With G0W0@r2SCAN, we obtain for CdAlSbTe (space group R3m) a computed fundamental band gap from G₀W₀ of 2.00 eV.